Calculated properties

a single Cl adatom on monolayer 1T-HfS2 | r2SCAN+rVV10 | d_min(adatom–S) at the saddle point of the lowest-energy hopping path: 2.45 Å | elevation above the unadsorbed surface's outermost atom at the activated state of the easiest hop: 2.03 Å | Bader charge at the transition state of the lowest-barrier hop: -0.31 e | abs(ms) of the adatom from Hirshfeld partitioning, saddle point of the lowest-barrier hop: 0.50 μB
one indium atom adsorbed on a 1T-phase SnS₂ monolayer | r2SCAN+rVV10 (remark: may depend on the cell and k-mesh) | d_min(adatom–S) at the saddle point of the lowest-energy hopping path: 2.83 Å | elevation above the unadsorbed surface's outermost atom at the activated state of the easiest hop: 2.14 Å | Bader charge at the transition state of the lowest-barrier hop: 0.71 e | abs(ms) of the adatom from Hirshfeld partitioning, saddle point of the lowest-barrier hop: 0.00 μB